Simulation summary

Formula  Case  Functional  F–Si–F interatomic angle [deg]
gaseous SiF2ClBr  name: bromochlorodifluorosilane  ωB97X-D3(BJ)  108